Formula & Symmetry & Case & Functional & Surface energy [J/m^2] \\
\hline
N$_3$NbTiZr(11$\bar{2}$0) surface & P3m1 & film thickness 9.3 Å & MACE-MPA-0 (machine-learned potential) & 2.07 \\